DFT results

PbCaB4C4 (I422), (100) face, 8.1 Å thin film
functional: PBE
surface energy: 1.89 J/m2

Co2MoNb3 (Fmm2), (110) face, 8.5 Å thin film
functional: PET-OMat-S (machine-learned potential)
surface energy: 2.51 J/m2

layered hexagonal AlN, (0001) face, 6.3 Å thin film
functional: LDA
remark: doubtful: it includes the strain energy of another functional's geometry
surface energy: 1.18 J/m2

Ga5W2 (P4/mbm), (100) face, 13.6 Å thin film
functional: PET-MAD-S 1.6 (machine-learned potential)
surface energy: 1.68 J/m2